compound, functional, remark, hole barrier [eV]
amorphous Ti0.6Zn0.4O1.37N0.15 on GaN, r2SCAN with hybrid band edges, a learned potential made the glass, 0.353